Calculated properties

CaF2 (space group Pnma), neutral F vacancy (3-fold site), 24-atom cell by DFT-PBEsol → mean radial shift ⟨Δr⟩ of the defect's first neighbours (negative if inward) 0.040 angstrom, largest displacement magnitude among host-lattice atoms 0.045 angstrom
magnesium zinc oxide (MgZn₅O₆) (space group Cm, #8), neutral missing oxygen atom (site 3 of 6), 36-atom simulation cell by DFT-PBE → mean radial shift ⟨Δr⟩ of the defect's first neighbours (negative if inward) -0.187 angstrom, largest displacement magnitude among host-lattice atoms 0.215 angstrom
ordered Hf₀.₇₅Zr₀.₂₅N (space group Cmmm, #65), neutral hafnium antisite on the zirconium site, in-plane biaxial strain of +0.75%, (001) orientation (pseudocubic {110}), 32-atom simulation cell by DFT-PBEsol → mean radial shift ⟨Δr⟩ of the defect's first neighbours (negative if inward) -0.035 angstrom, largest displacement magnitude among host-lattice atoms 0.037 angstrom
RuO2 (space group P42/mnm), neutral Ru vacancy, under +1% of biaxial strain in the (001) plane, 24-atom cell by DFT-PBEsol → mean radial shift ⟨Δr⟩ of the defect's first neighbours (negative if inward) 0.197 angstrom, largest displacement magnitude among host-lattice atoms 0.232 angstrom
CHf₂N₂Ti (space group P3m1, #156), neutral missing nitrogen atom (site 1 of 4), 36-atom simulation cell by DFT-PBE → mean radial shift ⟨Δr⟩ of the defect's first neighbours (negative if inward) 0.101 angstrom, largest displacement magnitude among host-lattice atoms 0.166 angstrom
magnesium copper arsenide (Mg₃Cu₃As₄) (space group P-43m, #215), neutral missing magnesium atom, 40-atom simulation cell by DFT-PBE → mean radial shift ⟨Δr⟩ of the defect's first neighbours (negative if inward) -0.170 angstrom, largest displacement magnitude among host-lattice atoms 1.104 angstrom
Zr3Hg (space group Pm-3n), neutral Zr-on-Hg antisite, 32-atom cell by DFT-PBEsol → mean radial shift ⟨Δr⟩ of the defect's first neighbours (negative if inward) -0.002 angstrom, largest displacement magnitude among host-lattice atoms 0.035 angstrom
wurtzite AlP, neutral phosphorus antisite on the aluminum site, 48-atom simulation cell by DFT-PBEsol → mean radial shift ⟨Δr⟩ of the defect's first neighbours (negative if inward) 0.021 angstrom, largest displacement magnitude among host-lattice atoms 0.036 angstrom
ordered WS₁.₅Se₀.₅ (space group P3m1, #156), neutral sulfur antisite on the selenium site (site 1 of 2), 36-atom simulation cell by PBE+D3(BJ) → mean radial shift ⟨Δr⟩ of the defect's first neighbours (negative if inward) -0.030 angstrom, largest displacement magnitude among host-lattice atoms 0.031 angstrom
intermetallic Ti₂TaNbRu₄ (space group P4/mmm, #123), neutral ruthenium antisite on the titanium site (site 2 of 2), 32-atom simulation cell by DFT-PBEsol → mean radial shift ⟨Δr⟩ of the defect's first neighbours (negative if inward) 0.110 angstrom, largest displacement magnitude among host-lattice atoms 0.160 angstrom
rutile-type O₂Si, neutral missing oxygen atom, +1.2% biaxial strain in the (001) plane, 24-atom supercell by DFT-PBE → mean radial shift ⟨Δr⟩ of the defect's first neighbours (negative if inward) -0.030 angstrom, largest displacement magnitude among host-lattice atoms 0.087 angstrom
ordered Hg₀.₅Zn₀.₅Se (space group R3m, #160), neutral missing zinc atom, 28-atom simulation cell by DFT-r2SCAN → mean radial shift ⟨Δr⟩ of the defect's first neighbours (negative if inward) -0.059 angstrom, largest displacement magnitude among host-lattice atoms 0.252 angstrom
Cl₂I₂Ta (space group Immm, #71), neutral missing iodine atom (site 2 of 2), 30-atom simulation cell by r2SCAN+D3(BJ) → mean radial shift ⟨Δr⟩ of the defect's first neighbours (negative if inward) 0.095 angstrom, largest displacement magnitude among host-lattice atoms 0.168 angstrom
ordered Si₀.₇₅Ge₀.₂₅O₂ (space group C2, #5), neutral missing silicon atom (site 2 of 2), 48-atom simulation cell by DFT-PBEsol → mean radial shift ⟨Δr⟩ of the defect's first neighbours (negative if inward) -0.135 angstrom, largest displacement magnitude among host-lattice atoms 0.631 angstrom
intermetallic LiHg₃ (space group P6₃/mmc, #194), neutral missing mercury atom, 24-atom simulation cell by DFT-r2SCAN → mean radial shift ⟨Δr⟩ of the defect's first neighbours (negative if inward) -0.096 angstrom, largest displacement magnitude among host-lattice atoms 0.293 angstrom
CGe₃Si₃Sn (space group P3m1, #156), neutral carbon antisite on the silicon site (site 1 of 3), 32-atom simulation cell by DFT-PBEsol → mean radial shift ⟨Δr⟩ of the defect's first neighbours (negative if inward) -0.263 angstrom, largest displacement magnitude among host-lattice atoms 0.299 angstrom
As₃Ga₂In₃Sb₂ (space group Cm, #8), neutral indium antisite on the gallium site (next to 1 As and 3 Sb), 30-atom simulation cell by DFT-PBE → mean radial shift ⟨Δr⟩ of the defect's first neighbours (negative if inward) 0.134 angstrom, largest displacement magnitude among host-lattice atoms 0.142 angstrom
mercury barium copper oxide (HgBa₂CuO₄) (space group P4/mmm, #123), neutral missing oxygen atom (6-fold site), 32-atom simulation cell by DFT-PBEsol → mean radial shift ⟨Δr⟩ of the defect's first neighbours (negative if inward) -0.036 angstrom, largest displacement magnitude among host-lattice atoms 0.144 angstrom
ordered AlP₀.₅As₀.₅ (space group Pm, #6), neutral missing phosphorus atom (site 1 of 3), 24-atom simulation cell by DFT-r2SCAN → mean radial shift ⟨Δr⟩ of the defect's first neighbours (negative if inward) -0.122 angstrom, largest displacement magnitude among host-lattice atoms 0.355 angstrom
2H-Se₂W (space group P6₃/mmc, #194), neutral tungsten antisite on the selenium site, 24-atom simulation cell by r2SCAN+rVV10 → mean radial shift ⟨Δr⟩ of the defect's first neighbours (negative if inward) -0.155 angstrom, largest displacement magnitude among host-lattice atoms 0.156 angstrom
ordered Sn₀.₅Si₀.₅O₂ (space group Cmmm, #65), neutral missing silicon atom, 24-atom simulation cell by DFT-PBEsol → mean radial shift ⟨Δr⟩ of the defect's first neighbours (negative if inward) 0.207 angstrom, largest displacement magnitude among host-lattice atoms 0.361 angstrom
Ge2STe (space group Cm), neutral Te vacancy (site 2 of 2), 32-atom cell by DFT-PBEsol → mean radial shift ⟨Δr⟩ of the defect's first neighbours (negative if inward) -0.711 angstrom, largest displacement magnitude among host-lattice atoms 3.298 angstrom
ordered HgSe₀.₅S₀.₅ (space group P-4m2, #115), neutral missing selenium atom, 32-atom simulation cell by DFT (LDA) → mean radial shift ⟨Δr⟩ of the defect's first neighbours (negative if inward) -0.686 angstrom, largest displacement magnitude among host-lattice atoms 0.686 angstrom
Ti4Si3Ge (space group Fmmm), neutral Ti vacancy (site 2 of 2), 32-atom cell by DFT-PBE → mean radial shift ⟨Δr⟩ of the defect's first neighbours (negative if inward) -0.028 angstrom, largest displacement magnitude among host-lattice atoms 0.128 angstrom